With LDA, we obtain for TaNbC2 (space group Pmm2) (remark: without LO-TO splitting) a highest Γ-point phonon frequency of 592 1/cm.
With PET-MAD-S 1.6 (machine-learned potential), we obtain for W3Ge2Si4 (space group Fmm2) (+0.8% biaxial strain in the (010) plane) an atomic volume of 14.1 Å³/atom.
With PBE, we obtain for SrC2-II (uniaxial strain ε = -2% along [001]) a static relative permittivity of 9.4.
With PBEsol, we obtain for Ga3P2As (space group P3m1) (at the lattice parameters of In3P2As) (remark: doubtful) a C44 of 31.20 GPa, a Poisson's ratio ν_H in the Hill approximation of -0.002, a polycrystalline longitudinal sound velocity of 4.188 km s⁻¹, a S-wave velocity of the polycrystalline material of 2.964 km s⁻¹ and a Θ_D (elastic) of 321.6 K.
Calculations on Co3Pt3Al2 (space group Fmmm) (spins alternating (001) planes) with PBEsol yield an atomic volume of 12.9 Å³/atom.
Calculations on CuF (space group Fm-3m) with PBEsol yield a ρ_calc of 6.101 g/cm3, a mean nearest-neighbour distance of 2.240 Å, a unit-cell parameter a of 4.479 Å and an avg. NN distance at the Cu site (6 neighbors) of 2.240 Å.
Calculations on Zn3Nb (space group Pm-3m) (at the lattice parameters of VZn3) with PBEsol yield a mean nearest-neighbour distance of 2.663 Å and an avg. NN distance at the Nb site (12 neighbors) of 2.663 Å.
With PET-OMAD-S (machine-learned potential), we obtain for GaBaLi3Te4 (space group P-43m) a ΔE_f of -0.68 eV atom⁻¹.
With rVV10, we obtain for ordered Si0.5Ge0.5 (space group Cm) a computed direct gap E_g,dir of 0.712 eV.
Calculations on MoTaS2Te2 (space group P-6m2) with PBE+D3(BJ) yield a ρ_calc of 7.819 g/cm3, a mean nearest-neighbour distance of 2.596 Å, a unit-cell parameter a of 3.369 Å, a c-axis lattice parameter of 12.88 Å and an avg. NN distance at the Mo site (6 neighbors) of 2.708 Å.
With HSE06@PBE, we obtain for ordered Ge1.5Si1.5N4 (space group P-6) a computed direct gap E_g,dir of 4.607 eV.
Calculations on CuAuCsCl3 (space group Ama2) (uniaxial strain ε = +0.8% along [100]) with PET-MAD-S 1.6 (machine-learned potential) yield an atomic volume of 28.9 Å³/atom.